Calculated properties

Compound & Symmetry & Functional & ΔE$_{f}$ [eV/atom] \\
\hline
Ca$_{3}$InO$_{4}$ & No. 221 & GGA-PBEsol & -2.53 \\
LuBiAlTe$_{3}$ & No. 164 & optB88-vdW & -0.72 \\
HfPtZn$_{2}$ & No. 225 & r²SCAN & -0.52 \\
Ru2TiGe & P4/mmm & r²SCAN+rVV10 & -0.61 \\